First-principles data

formula & case & method & remark & surface-normal component of the infrared intensity per cell [km/mol] \\
\hline
amorphous SiO$_{2}$ with 4.1 OH/nm² & band of the Si-O stretch of OH bonded to Si (mixed with the bend of OH bonded to Si; one mode per cell) at the reacting site after the step O-H* + Si(nPr)Cl3 → O-Si(nPr)Cl2* + HCl, cell covering 1.5 square nanometres & PBEsol & not checked against measurements; one small patch, and a learned potential made the glass; the product may have lower forms & 47 \\